* O monomer on Nb(100): r2SCAN+rVV10 shortest distance to an Nb atom at the most stable adsorption site 2.22 Å, adatom z coordinate at its ground-state site, with the clean surface's topmost atom at z = 0 0.65 Å, Bader charge at the lowest-energy site -1.33 e, abs(μ_spin) on the adatom (Hirshfeld, lowest site) 0.00 μ_B